{"formula": "Cs2U2O7", "sg": "C2/m", "case": "+1.5% biaxial strain in the (001) plane", "xc": "r2SCAN meta-GGA", "remark": "without LO-TO splitting", "top optical phonon [cm-1]": 784}
{"formula": "MgPd3Cu2", "sg": "P-3m1", "case": "+1.5% biaxial strain in the (10-10) plane", "xc": "r2SCAN meta-GGA", "lattice constant c [Å]": 5.326, "density [g/cm³]": 9.242, "mean distance to the nearest neighbour [Å]": 2.603, "shortest distance from Cu to its first shell of neighbours [Å]": 2.596, "longest distance from Cu to its first shell of neighbours [Å]": 2.716, "strain normal to the (10-10) plane [%]": -1.343}
{"formula": "MgAg2TeSe4", "sg": "Imma", "xc": "SevenNet-0 (machine-learned potential)", "bulk modulus [GPa]": 51}
{"formula": "BaAg2GeSe3S", "sg": "Cm", "case": "-1.5% biaxial strain in the (010) plane", "xc": "DFT (PBEsol)", "theoretical band gap [eV]": 0.00}
{"formula": "L10 CoPt", "case": "-2.25% biaxial strain in the (001) plane", "xc": "r2SCAN meta-GGA", "remark": "doubtful", "energy relative to the unstrained cell [meV/atom]": 18.51}
{"formula": "GaB3NPAs2", "sg": "Cm", "xc": "r2SCAN meta-GGA", "onset of strong absorption (10 per μm) [eV]": 2.923, "reflectance at 589 nm [%]": 30.06, "refractive index at 589 nm": 3.424, "extinction coefficient at 589 nm": 0.104, "refractive index at 193 nm": 2.647, "extinction coefficient at 193 nm": 3.014}
{"formula": "CaOF", "sg": "C2/m", "case": "+3.6% biaxial strain in the (001) plane", "xc": "r2SCAN meta-GGA", "volume [Å³/atom]": 13.5}
{"formula": "ScTi3N4", "sg": "P6_3/mmc", "case": "on the lattice of YTi3N4", "xc": "DFT (PBEsol)", "density of states within about 0.4 eV of the Fermi level [states/eV per atom]": 0.394, "shear modulus (Hill average) [GPa]": 154.6, "Young's modulus (Hill average) [GPa]": 372.6, "elastic constant C11 [GPa]": 427.9, "elastic constant C12 [GPa]": 104.4, "elastic constant C13 [GPa]": 97.57}
{"formula": "TiRh4Zn2Ge", "sg": "I4mm", "xc": "HISS", "density of states within about 0.4 eV of the Fermi level [states/eV per atom]": 0.198}
{"formula": "Fe3Ir2PdNi6", "sg": "Pmm2", "case": "+2.4% biaxial strain in the (001) plane", "xc": "HSE06 hybrid DFT", "density of states within about 0.4 eV of the Fermi level [states/eV per atom]": 0.297, "spin polarisation near the Fermi level [%]": -0.95, "largest spin moment on one atom [μB]": 3.582}
{"formula": "NaCaSb", "sg": "F-43m", "xc": "PBEsol+D3", "remark": "doubtful", "hole mass (harmonic mean over directions) [m_e]": 1.880}
{"formula": "La2CoAg", "sg": "P4/mmm", "xc": "PET-OMat-S (machine-learned potential)", "volume [Å³/atom]": 24.7}